Calculated properties

formula & space group & system & method & remark & electron affinity [eV] \\
\hline
ordered In0.75Ga0.25Te & - & 2D sheet & hybrid DFT (HSE06) & - & 3.8 \\
MnPt3O8 (manganese platinum oxide) & R-3m & 2D sheet, 2 layers & hybrid DFT (HSE06) & not the ground state & 5.7 \\
Ba2TiS3Se & Immm & (010) surface, 4.9 Å film & hybrid DFT (HSE06) & - & 3.0 \\
Al5P3As2 & C2 & (100) surface, 8.8 Å film & HLE17 & - & 5.3 \\
BeZnSn2As4 (beryllium zinc tin arsenide) & I-42m & (100) surface, 14.4 Å film & vdW-DF2 & - & 4.6 \\
RbAgF2 & R-3m & (10-10) surface, 11.8 Å film & DFT (PBEsol) & - & 3.1 \\
Ba2AuP (barium gold phosphide) & - & film with its surfaces parallel to the (110) planes, about 8 Å thick (on the ordered crystal's own axes), with Bi for the outermost P & TASK & - & 2.1 \\
CaMgGe (calcium magnesium germanide) & Pnma & (001) surface, 8.3 Å film & r2SCAN+rVV10 & - & 2.5 \\